Simulation summary

According to optB88-vdW//rev-vdW-DF2, the reaction Ti(N(CH3)2)3(Cp)* → Ti(cyclo[CCHCHCHCH])(N(CH3)2)3* + H* on N/Ti-terminated TiN(100) (remark: this method puts whole depositions too far uphill) has a reaction energy with each species adsorbed separately of -0.87 eV.

According to rev-vdW-DF2, the reaction Al(CH3CH(CH2)CH3)Cl* → Al(CH3CH(CH2)CH3)* + Cl* on Al/Ir-terminated IrAl(110) (remark: this method puts whole depositions too far uphill) has a reaction energy with each species adsorbed separately of 0.13 eV.

At the r2SCAN+rVV10//rev-vdW-DF2 level, the MoO(OH)* + H* → MoO* + H$_2$O* step on the (321) surface of Mo (remark: this method puts whole depositions too far uphill) shows a reaction energy with each species adsorbed separately of 1.34 eV.

At the r2SCAN+rVV10 level, the reaction Ru(tmm)(CO)3 → Ru(tmm)(CO)2* + CO* (Ru(tmm)(CO)3 = tricarbonyl(trimethylenemethane)ruthenium) at a full inhibitor layer of ethanol (bound by EtOH → C2H5O* + ½ H2; 5.7 per nm²), less one molecule per cell, on bare Ru(0001) surface (A = 1.57 nm² per cell) (remark: not checked against measurements; the inhibitors move aside, over an unknown barrier) shows a ΔE$_{rxn}$ (separated reactants → adsorbed products) of -1.95 eV.

At the optB88-vdW//rev-vdW-DF2 level, the elementary step AlH(CH$_3$)$_2$* + Ti(CH$_3$)Cl$_3$* → AlH(CH$_3$)$_2$Cl* + Ti(CH$_3$)Cl$_2$* on the Al-terminated (110) surface of γ-TiAl (remark: this method puts whole depositions too far uphill; a bond is so stretched that an adsorbate may be little more than its pieces) shows a reaction energy with each species adsorbed separately of 0.37 eV.

At the rev-vdW-DF2//r2SCAN+rVV10 level, the reaction WF6 → WF5* + F* at a full inhibitor layer of bis(dimethylamino)dimethylsilane (bound by SiMe2(NMe2)2 + H* → SiC4H12N* + C2H7N; 2.1 per nm²), less one molecule per cell, on amorphous SiO$_2$ with 4.1 OH/nm² (A = 1.45 nm² per cell) (remark: not checked against measurements; a product has no bond to the surface, and might desorb; one patch of a glass that a learned potential made; the reference layer relaxed to a lower form; the slab has a lower form) shows a ΔE$_{rxn}$ (separated reactants → adsorbed products) of -0.72 eV.

At the r2SCAN+rVV10//rev-vdW-DF2 level, the reaction Al(acac)(CH3)* → Al(CH3)* + acac* on Al-terminated RuAl(100) (acac: acetylacetonate) (remark: this method puts whole depositions too far uphill) shows a reaction energy with each species adsorbed separately of 2.43 eV.

According to HSE06-D3(BJ)//r2SCAN+rVV10 with a CCSD(T) cluster correction, the etch step F(g) → F (on its neighbour Si), with the surface's Si-Si parted (the first reaction of F• near the Ge-Si back bond of (*Si)2GeF2; once the site has reacted with 1 F2; Ge in place of the reacting Si atom) on Si(100)(2×1)-F, one F atop each dimer atom (surface area of 1.18 nm² per cell) (remark: not checked against measurements) has a product energy with respect to the separated reactants of -2.94 eV.

At the rev-vdW-DF2//r2SCAN+rVV10 level, the reaction CoCp(CO)2 → Co(C5H5)(CO)* + CO (CoCp(CO)2 = dicarbonyl(cyclopentadienyl)cobalt) on NH$_2$/NH-terminated amorphous Si$_3$N$_4$ (4.3 NH$_2$/nm², 4.3 NH/nm²) (A = 1.16 nm² per cell) (remark: not checked against measurements; its edge-sharing tetrahedra may be unusually reactive; one patch of a glass that a learned potential made; the slab has a lower form) shows a ΔE$_{rxn}$ (separated reactants → adsorbed products) of 0.62 eV, a reaction energy from the separated reactants to the separated products of 0.89 eV and a byproduct desorption energy, E$_{des}$ of 0.27 eV.

According to r2SCAN+rVV10//rev-vdW-DF2, breakdown of CH$_3$NH already adsorbed on rhodium (111) into CH$_3$* and NH* (remark: not checked against measurements; the slab's lower magnetic state isn't used) has a reaction energy with each species adsorbed separately of -0.39 eV.

According to optB88-vdW//r2SCAN+rVV10, the reaction Ru(EtCp)2 → C14H17Ru* + H* (by C-H scission; Ru(EtCp)2 = bis(ethylcyclopentadienyl)ruthenium) at a full inhibitor layer of benzenethiol (bound by PhSH → C6H5S* + ½ H2; 5.4 per nm²), less one molecule per cell, on bare Cu(111) surface (A = 1.48 nm² per cell) (remark: not checked against measurements; the inhibitors move aside, over an unknown barrier) has a ΔE$_{rxn}$ (separated reactants → adsorbed products) of 1.98 eV.

At the optB88-vdW//rev-vdW-DF2 level, the reaction SiI$_3$* → SiI$_2$* + I* on Ru/Si-terminated CsCl-type RuSi(110) (remark: not checked against measurements) shows a reaction energy with each species adsorbed separately of 0.07 eV.

At the rev-vdW-DF2//r2SCAN+rVV10 level, the etch step *HfCl2 + HCl(g) → *HfCl2-Cl + H (on 1 O) (HCl splitting its H-Cl bond; once the site has reacted with 2 HCl) on HfO$_2$(001) (monoclinic phase, bare surface) (surface area of 1.06 nm² per cell) (remark: not checked against measurements; the surface is metastable, as it has a lower form) shows a product energy with respect to the separated reactants of -0.86 eV.

At the RPBE//rev-vdW-DF2 level, the reaction CH3Cl* → CH3* + Cl* on Si-terminated ZrSi2(021) (axes c < a < b) (remark: not checked against measurements) shows a reaction energy with each species adsorbed separately of -2.18 eV.

According to RPBE//rev-vdW-DF2, the elementary step SiH$_2$SiH$_2$_ad → 2 SiH$_2$_ad on Si-terminated Mo$_5$Si$_3$(110) (remark: not checked against measurements) has a reaction energy with each species adsorbed separately of -0.04 eV.

At the RPBE//rev-vdW-DF2 level, SiH$_4$(a) → SiH$_3$(a) + H(a) on the Ir(111) surface with a preadsorbed silicon density of 7.8 atoms/nm² (in-plane cell area 1.03 nm²) (remark: not checked against measurements) shows a reaction energy with each species adsorbed separately of -0.97 eV.